Computed values

crystal & space group & case & functional & remark & result \\
\hline
triclinic potassium lithium niobium oxide (KLi4NbO5) & #2 & nitrogen at the oxygen position (N_O), site 2i at 0.42 0.71 0.87, in the growth that favours it most & r2SCAN with HSE06 band edges & further charges may be stable & formation energy with Fermi level in mid gap 1.32 eV \\
monoclinic ordered AgAlTe1.5S0.5 & #5 & nitrogen at the tellurium position (N_Te), site 2a at 0 0.7 0 & DD-RSH-CAM & - & transition level above valence band (0/-1) 0.07 eV; transition level below conduction band (0/-1) 2.47 eV \\